Within LDA, Mo3Ir [Pm-3n] (remark: doubtful: it includes the strain energy of another functional's geometry) is found to have a ΔE_f of -0.10 eV/atom. PdMg3 [Pm-3m] was studied in PBEsol, where its ΔE_f equals -0.34 eV/atom. Within LAK, ZrTiS4 [R-3m] (remark: doubtful: it includes the strain energy of another functional's geometry) is found to have a ΔE_f of -1.23 eV/atom. Within PBE, SnZnO2 [P4/nmm] (remark: doubtful: it includes the strain energy of another functional's geometry) is found to have a ΔE_f of -1.10 eV/atom.